a bilayer of WSiGeN4 (N-Ge-N-W-N-Si-N from the bottom) on WSiGeN4 (N-Si-N-W-N-Ge-N from the bottom) in AbBcBbA CbBaBbC stacking, sites lettered from the bottom, anions in capitals by r2SCAN+rVV10 (remark: not checked against measurements) -> energy relative to AbBcBbA BaAcAaB stacking 38.22 meV per unit cell, interlayer spacing between the facing atomic planes 2.946 Å, interlayer shear mode of rigid layers 10.3 cm-1, interlayer breathing mode of rigid layers 25.7 cm-1